Simulation summary

Task: estimate the PBEsol at r²SCAN's lattice result for Mg on Hf's site next to N on O's site in HfZrO4 (Pc) (polar orthorhombic phase, Hf and Zr in alternate (001) planes, charge -1, at a 3-fold site of O, C1 symmetry).
Answer: bond length r(N–O) in the defect centre 1.491 angstrom